| compound | system | theory | remark | ¹⁷O NMR quadrupolar coupling parameter C_Q [MHz] |
|---|---|---|---|---|
| a-InGaZnO4 obtained at a quenching rate of 270 K ps⁻¹ | O atom (bonded to 3 Zn; to 4 Zn without the defect; 2.69 Å from the defect) at interstitial H (charge +1; as a hydroxyl; nearest metals Zn at 2.3 Å, In at 2.6 Å, Ga at 2.6 Å, Zn at 2.7 Å and In at 3.0 Å) | HSE06 on r2SCAN geometries | such values missed their lab check; a learned potential made the glass | 6.46 |